r²SCAN+SOC predicts that a neutral Pd-site vacancy in intermetallic HfPd2Cu (P4/mmm, #123) (supercell of 32 atoms) has a density of states within about 0.4 eV of the Fermi level of 0.328 states/eV per atom.
DFT (PBEsol) predicts that a neutral In vacancy in Ag6InAl (R-3) (32-atom cell) has a density of states within about 0.4 eV of the Fermi level of 0.301 states/eV per atom.
HISS predicts that a neutral Si-site vacancy (10-fold site) in titanium tantalum silicide (Ti2TaSi6) (C222, #21) (supercell of 36 atoms) has a density of states within about 0.4 eV of the Fermi level of 0.277 states/eV per atom.
SOGGA predicts that ordered Ta1.5Nb1.5Mo (R-3m, #166) has a density of states within about 0.4 eV of the Fermi level of 1.085 states/eV per atom and an energy of mixing from Ta3Mo5 and Ta3Nb5 in the Im-3m structure of 14.82 meV/atom.
MS1 gives cerium tin sulfide (CeSnS4) (P4/mmm, #123) a density of states within about 0.4 eV of the Fermi level of 0.626 states/eV per atom.
DFT (PBEsol) predicts that a vanadium substitutional on Ir (site 2 of 2) in intermetallic TaIr (Pmma, #51) (V doping level: 8.33%) has a density of states within about 0.4 eV of the Fermi level of 0.763 states/eV per atom.
r2SCAN meta-GGA predicts that a neutral Ga vacancy in Mg3Ga (P-6m2) (48-atom cell) has a density of states within about 0.4 eV of the Fermi level of 0.368 states/eV per atom.
rev-vdW-DF2 predicts that a neutral W-site vacancy (3-fold site) in tantalum niobium tungsten carbide (TaNbW2C3) (R3m, #160) (supercell of 28 atoms) has a density of states within about 0.4 eV of the Fermi level of 0.408 states/eV per atom.
MVS gives a neutral Si-on-Ru antisite defect in zirconium molybdenum ruthenium silicide (Zr3MoRu2Si3) (Cm, #8) (supercell of 27 atoms) a density of states within about 0.4 eV of the Fermi level of 0.369 states/eV per atom.
DFT-LDA gives La2O (P4/mmm) a density of states within about 0.4 eV of the Fermi level of 0.847 states/eV per atom.
HISS gives a neutral Cu-on-Ga antisite (5-fold site) in La2Cu4Ga3Sn (P-4m2) (30-atom cell) a density of states within about 0.4 eV of the Fermi level of 0.408 states/eV per atom.
r²SCAN+rVV10 predicts that a neutral Ti-site vacancy (next to 12 Ti) in intermetallic Ti3Cu (P4/mmm, #123) (supercell of 32 atoms) (remark: doubtful: the average over energy may be far from the value at the Fermi level itself, and can even change the other way) has a density of states within about 0.4 eV of the Fermi level of 1.084 states/eV per atom.